When the reaction Si-O + HCl → Si-Cl + H-O of one molecule with one Si-O bond in amorphous SiO2 of low density (at one 1.62 Å bond picked for a low transition state, with the attacked Si bonded to 4 O, and the leaving O to 2 Si at an angle of 129° to the bond) is calculated with PBE0-D3(BJ) on r²SCAN+rVV10 geometries (remark: the glass is a bond-switching model), the calculated gap of the cell at Γ (before the molecule comes) is 8.24 eV and the calculated gap of the cell at Γ (with the molecule beside it, before it reacts) is 7.79 eV.
When the reaction Si-Si + HBr → Si-Br + H-Si of one molecule with one Si-Si bond in a-SiO_x with x = 1.75 (simulation cell: Si₄₀O₇₀) (at one 2.3 Å bond picked for a low product, with the attacked Si bonded to 3 O and 1 Si, and the leaving Si to 3 O and 1 Si at angles of 110°, 110° and 111° to the bond) is calculated with r²SCAN+rVV10 (remark: the glass is a bond-switching model), the calculated gap of the cell at Γ (before the molecule comes) is 4.66 eV, the calculated gap of the cell at Γ (with the molecule beside it, before it reacts) is 4.66 eV, the calculated gap of the cell at Γ (at the transition state) is 3.97 eV and the calculated gap of the cell at Γ (in the product) is 4.63 eV.
When the reaction La-O + NH3 → La-NH2 + H-O of one molecule with one La-O bond in La₂O₃ with an amorphous structure (at one 2.34 Å bond picked as typical, with the attacked La bonded to 7 O, and the leaving O to 4 La at angles of 96°, 102° and 102° to the bond) is calculated with PBE0-D3(BJ) on r²SCAN+rVV10 geometries (remark: a learned potential made the glass; the attacked bond doesn't fully break), the calculated gap of the cell at Γ (in the product) is 5.62 eV.
When the reaction Si-O + H2O → Si-OH + H-O of one molecule with one Si-O bond in amorphous TiSi2O6 (at one 1.61 Å bond picked as typical, with the attacked Si bonded to 4 O, and the leaving O to 1 Si and 1 Ti at an angle of 139° to the bond) is calculated with r²SCAN+rVV10 (remark: a learned potential made the glass; the attacked bond doesn't fully break), the calculated gap of the cell at Γ (in the product) is 3.71 eV.
We ran r²SCAN+rVV10 on the reaction Al-O + HBr → Al-Br + H-O of one molecule with one Al-O bond in Al₂SiO₅ with an amorphous structure (at one 1.81 Å bond picked as typical, with the attacked Al bonded to 4 O, and the leaving O to 3 Al at angles of 110° and 115° to the bond) (remark: a learned potential made the glass; the attacked bond doesn't fully break) and found that its calculated gap of the cell at Γ (at the transition state) is 4.59 eV.
We ran PBE0-D3(BJ) on r²SCAN+rVV10 geometries on the reaction Nb-O + HCl → Nb-Cl + H-O of one molecule with one Nb-O bond in Nb₂O₅ with an amorphous structure (at one 1.79 Å bond picked for a low transition state, with the attacked Nb bonded to 6 O, and the leaving O to 2 Nb at an angle of 144° to the bond) (remark: a learned potential made the glass) and found that its calculated gap of the cell at Γ (before the molecule comes) is 5.09 eV.
When the reaction Se-Se + HCl → Se-Cl + H-Se of one molecule with one Se-Se bond in amorphous GeSe2 (at one 2.35 Å bond picked as typical, with the attacked Se bonded to 1 Se and 1 Ge, and the leaving Se to 1 Se and 1 Ge at an angle of 96° to the bond) is calculated with PBE0-D3(BJ) on r²SCAN+rVV10 geometries (remark: a learned potential made the glass), the calculated gap of the cell at Γ (before the molecule comes) is 2.59 eV and the calculated gap of the cell at Γ (with the molecule beside it, before it reacts) is 2.60 eV.
We ran PBE0-D3(BJ) on r²SCAN+rVV10 geometries on the reaction Si-O + HBr → Si-Br + H-O of one molecule with one Si-O bond in amorphous MgSiO3 (at one 1.64 Å bond picked for a low transition state, with the attacked Si bonded to 4 O, and the leaving O to 2 Si and 1 Mg at angles of 124° and 130° to the bond) (remark: a learned potential made the glass) and found that its calculated gap of the cell at Γ (before the molecule comes) is 6.43 eV, its calculated gap of the cell at Γ (with the molecule beside it, before it reacts) is 6.25 eV, its calculated gap of the cell at Γ (at the transition state) is 5.93 eV and its calculated gap of the cell at Γ (in the product) is 6.30 eV.
We ran PBE0-D3(BJ) on r²SCAN+rVV10 geometries on the reaction Si-O + NH3 → Si-NH2 + H-O of one molecule with one Si-O bond in borosilicate glass with a 4:15 molar ratio of boron to silicon (model composition Si₃₀B₈O₇₂) (at one 1.62 Å bond picked for a low transition state, with the attacked Si bonded to 4 O, and the leaving O to 1 B and 1 Si at an angle of 126° to the bond) (remark: the glass is a bond-switching model; the highest of 2 saddles; a higher saddle may lie on the way) and found that its calculated gap of the cell at Γ (at the transition state) is 7.66 eV.
We ran PBE0-D3(BJ) on r²SCAN+rVV10 geometries on the reaction B-N + HBr → B-Br + H-N of one molecule with one B-N bond in H-containing amorphous SiBCN (8 at.% H, simulated as Si₂₈B₂₄N₅₄C₈H₁₀) (at one 1.43 Å bond picked as typical, with the attacked B bonded to 2 N and 1 C, and the leaving N to 2 B and 1 Si at angles of 107° and 120° to the bond) (remark: the glass is a bond-switching model; this glass's gap and easiest reactions may be those of defects; the highest of 2 saddles; the attacked bond doesn't fully break) and found that its calculated gap of the cell at Γ (at the transition state) is 3.87 eV.
When the reaction Si-O + CH3OH → Si-OCH3 + H-O of one molecule with one Si-O bond in Zn₂SiO₄ with an amorphous structure (at one 1.62 Å bond picked as typical, with the attacked Si bonded to 4 O, and the leaving O to 1 Si and 2 Zn at angles of 120° and 141° to the bond) is calculated with r²SCAN+rVV10 (remark: a learned potential made the glass; leaves out any barrier to the bond's final parting), the calculated gap of the cell at Γ (at the transition state) is 2.38 eV.
When the reaction In-O + NH3 → In-NH2 + H-O of one molecule with one In-O bond in InGaZnO₄ with an amorphous structure (at one 2.12 Å bond picked for a low transition state, with the attacked In bonded to 6 O, and the leaving O to 1 Zn and 2 In at angles of 116° and 138° to the bond) is calculated with PBE0-D3(BJ) on r²SCAN+rVV10 geometries (remark: a learned potential made the glass), the calculated gap of the cell at Γ (before the molecule comes) is 3.24 eV, the calculated gap of the cell at Γ (with the molecule beside it, before it reacts) is 3.47 eV, the calculated gap of the cell at Γ (at the transition state) is 3.22 eV and the calculated gap of the cell at Γ (in the product) is 3.32 eV.